scalar-relativistic MP2 gives a free pair of neutral chlorine and niobium atoms (lowest-lying state found, unrestricted orbitals) (remark: less sure, as one determinant describes the pair poorly; unlike r2SCAN's) a net number of unpaired electrons at 1.6 Å of 2.

r2SCAN+rVV10 predicts that Ga-doped wurtzite Al₀.₇₅Sc₀.₂₅N with Ga on 16.7% of cation sites (zero external stress, random alloy modelled by one Al₂₈Sc₁₂Ga₈N₄₈ SQS) has a density ρ of 3.833 g/cc, an effective polar phonon frequency (⊥ c) of 607 cm-1 and an effective polar phonon frequency along the c axis of 512 cm-1.

transition-state theory on optB88-vdW//r2SCAN+rVV10 predicts that MoCl5 adsorbed on a full inhibitor layer of acetic acid (bound by AcOH → C2H3O2* + ½ H2; 7.4 per nm²), less one molecule per cell, on clean W(110) surface (cell footprint 1.48 nm²) (remark: not checked against measurements; each molecule is taken to wait as the bound ion; the adsorbed precursor is ionized, so this holds only at about one per cell; with estimated vibrations) has a k_B T² d ln k_des/dT for molecular desorption at 400 °C of 1.73 eV, a log10 of the first-order rate constant for molecular desorption in s⁻¹ at 250 °C of 0.1, a log10 of the first-order rate constant for molecular desorption in s⁻¹ at 400 °C of 3.9 and a log10 of the first-order rate constant for molecular desorption in s⁻¹ at 550 °C of 6.2.

PBEsol + Landauer transport predicts that Mo at the Σ7 (0001) twist grain boundary in hcp Ru (substituting for Ru, 2.26 solute atoms per nm²) (remark: the same calculation in r2SCAN missed its lab check on pure metals' clean boundaries; may not be converged) has an added area-specific resistance vs. the undoped boundary of 0.038 fΩ m², an area-specific resistance of 0.663 fΩ m², a R̄ of 52.6 % and a conductance per area from the Landauer formula of 0.7941 ×10¹⁵ S/m².

hybrid DFT (HSE06) gives Ag on Ge's site in diamond-cubic Ge (Fd-3m) (net spin 0 μB at charge +1 and 1 μB at charge 0) (remark: the spin is unsure; such energies were too low in their lab check) a vertical photoluminescence energy for electron capture at charge +1 of 0.68 eV, an E_opt (vertical), electron photoionization to the conduction band from charge 0 of 0.76 eV and a vertical optical ionization energy, hole to the valence band, initial charge state +1 of 0.11 eV.

ωB97X-D3(BJ) gives the product complex of the gas-phase reaction Si(CH3)2(N(CH3)2)2 + Si(CH3)(OSiH3)3 → Si(CH3)3(N(CH3)2) + Si(OSiH3)3(N(CH3)2) (singlet; second reactant: a molecular model of a methyl; surface modeled: a low-k organosilicate) an interatomic distance R(Si-N) for the bond cleaved during the reaction of 5.93 Å, a Mayer bond order of the Si–N bond broken in the reaction of 0.00, an interatomic distance R(Si-C) for the bond cleaved during the reaction of 4.29 Å, a Mayer bond order of the Si–C bond broken in the reaction of 0.00, a silicon–carbon distance for the bond that the reaction forms of 1.87 Å and a Mayer bond order (MBO) of the Si–C bond created during the reaction of 1.17.

DD-PBE0 predicts that N on O's site in amorphous In-Ga-Zn oxide (In:Ga:Zn = 1:2:1) (at an O site originally bonded to Ga at 1.85 Å, Zn at 1.94 Å, In at 2.27 Å) (remark: a learned potential made the glass; not checked against measurements, and a related check on crystals missed; a single hole may be bound too weakly; one site in one model) has an effective U parameter (correlation energy) of 1.06 eV.

one-shot HSE06 on r2SCAN+rVV10 orbitals and geometries predicts that a free-standing (0001) film of 7 cation layers cut from α (corundum, R-3c) Al2O3 (indexed on a 4.8 × 4.8 × 13.0 Å cell, 2×2 cell, bare) (remark: not checked against measurements; the k-mesh can miss a band edge) has a mean ionization potential (IP) of the top and bottom surfaces of 7.47 eV, an electron affinity E_vac − E_C (avg. of both sides) of 1.19 eV and a theoretical energy band gap (counting any surface states) of 6.28 eV.